With transition-state theory on HSE06-D3(BJ)//r²SCAN+rVV10, we obtain for the reaction SiH2Cl2(g) → SiHCl2* + H* (dissociative adsorption) at two neighbouring top atoms (bare Si and bare Si) on otherwise H-covered Si(111) (1.15 nm² cell) (remark: r2SCAN+rVV10 missed its lab check on barriers) a log10(rate/s⁻¹) per free site from the gas at 1 Torr, 400 °C of 4.3, a log10(rate/s⁻¹) per free site from the gas at 1 Torr, 600 °C of 3.8, a log10(rate/s⁻¹) per free site from the gas at 1 Torr, 800 °C of 3.6, a log10(rate/s⁻¹) per free site from the gas at 1 Torr, 1000 °C of 3.4, a common logarithm of the rate constant in s⁻¹ for the adsorbed reactant to cross the barrier at 400 °C of 11.7 and a common logarithm of the rate constant in s⁻¹ for the adsorbed reactant to cross the barrier at 600 °C of 11.8.

Calculations on adsorbed AlF<sub>3</sub> on Al-terminated Al<sub>3</sub>Ta(110) with optB88-vdW//rev-vdW-DF2 (remark: the same calculation in rev-vdW-DF2 missed its lab check) yield a chemisorption or physisorption energy (negative if bound) of -2.41 eV and a formation energy relative to Al(s), HF(g) and H<sub>2</sub>(g) of -6.48 eV.